{"formula": "hydroxylated α-cristobalite SiO2(101) (single silanols, 4.9 OH/nm²)", "case": "reaction O-Al(iBu)2* + NH3 → O-Al(iBu)(NH2)* + isobutane (co-reactant's ligand exchange; following O-H* + Al(iBu)3 → O-Al(iBu)2* + isobutane; the grafted Al is bonded to one O and one OH of the surface), 1.63 nm² cell", "xc": "transition-state theory on rev-vdW-DF2//r²SCAN+rVV10", "remark": "r2SCAN+rVV10 missed its lab check on barriers; a barrierless path may exist", "log10 of the rate constant of crossing the barrier in s⁻¹ (from the adsorbed state, 400 °C)": 7.1}
{"formula": "otherwise H-covered Al0.5Ga0.5N(0001)", "case": "reaction CH3* + H* → CH4(g) (recombinative desorption) at two neighbouring top atoms (Ga-CH3 and Ga-H), H on three top atoms in four, 1.02 nm² cell", "xc": "r²SCAN+rVV10", "remark": "its k-points omit Γ, so the gap may be too wide; one random arrangement of the alloy", "computed gap of the thin slab with its surface states (before the step) [eV]": 3.59, "computed gap of the thin slab with its surface states (at the transition state) [eV]": 1.58, "computed gap of the thin slab with its surface states (after the step, with any gaseous product gone) [eV]": 1.51}
{"formula": "m-ZrO2", "case": "Pt-on-Zr substitution, net spin 1 μB at charge -1 and 0 μB at charge -2, in a metastable form at charge -1", "xc": "r²SCAN + one-dimensional multiphonon theory with HSE06 coupling", "remark": "one charge is never the lowest (negative U); the carrier changes its orbital on the way; such values missed their lab check badly, and real capture can be far faster", "direct multiphonon capture cross-section at 300 K (electron capture at charge -1) [cm²]": 6.3e-24}
{"formula": "bare Ge(100), with buckled dimers (p(2×2))", "case": "reaction SiH3* → SiH2* + H* (further dissociation; following SiH3(NiPr2) → SiH3* + NiPr2*; the grafted Si is bonded to one Ge of the surface), 1.28 nm² cell", "xc": "r²SCAN+rVV10", "remark": "a state may be no true minimum", "length of the new H-Ge bond in the product [Å]": 1.54, "length of the new Si-Ge bond in the product [Å]": 2.46}